First-principles data

## TaF3 on Si-terminated TaSi2(10-12)
rev-vdW-DF2 results
remark: this method missed its lab check; some starts fell apart, so it may be short-lived
Ead (negative = bound): -3.09 eV
formation energy referenced to solid Ta and gas-phase HF and H2: -3.75 eV

## indium gallium oxide (amorphous, 3 In per 1 Ga), O atom (bonded to 4 In; 3.22 Å from the defect) at an O vacancy holding one H (charge -1; as H on metal; the missing O was bonded to 3 In and 1 Ga; nearest metals Ga at 1.6 Å, In at 2.3 Å, In at 2.6 Å, In at 3.0 Å and In at 3.6 Å)
r2SCAN results
remark: not checked against measurements; a learned potential made the glass; it may ionize in a larger cell; metals trap two of the electrons, and in HSE06 such forms are almost never as stable as charge +1; without the cell's charged background, about 0.2 eV higher per unit of positive charge; with the core hole its sign may differ
O 1s binding energy shift in the initial-state approximation, relative to the O mean in the pristine film: 0.00 eV
initial-state ΔBE(O 1s) vs. the same atom without the defect: -0.19 eV

## clean (001) surface of C54-type TiSi2, ethanol adsorbed, 1.57 nm² cell
r2SCAN+rVV10 results
remark: not checked against measurements; the slab has a lower form
E_ads of the molecule (negative = bound): -1.24 eV

## scission of AlH2Br* into AlH2* and Br* on γ-TiAl(110) terminated by Al
RPBE//rev-vdW-DF2 results
remark: a bond is so stretched that an adsorbate may be little more than its pieces
reaction barrier measured from the adsorbed reactant: 0.45 eV